Computed values

B-type AlP3O9 (P21/c)
functional: r2SCAN
isochoric specific heat at 298 K: 0.726 J/(g K)

Sr4PBr5 (C2/m)
functional: r2SCAN+rVV10
isochoric specific heat at 298 K: 0.310 J/(g K)